Si2Se (space group Cmcm), sheet, 2 layers by r2SCAN+rVV10 => electron affinity 4.68 eV
trigonal W3NbSe6Te2 (space group P3m1, no. 156), S at the Te position (site 1 of 2), 1 of 8 replaced by r2SCAN+rVV10 => lattice constant a 3.387 Å, lattice constant c 26.55 Å, mean distance from the doped site to its 3 nearest neighbours 2.409 Å, change in volume per atom -0.784 %